Within DD-PBE0, V_O defect in amorphous In-Sb oxide, In/Sb = 5/1 (remark: a learned potential made the glass; leaves out levels buried in the valence band; some of its traps are shallow in r2SCAN, and may ionise in a larger cell) is found to have a standard deviation over sites of the filled Kohn-Sham defect level (charge 0) of 0.41 eV.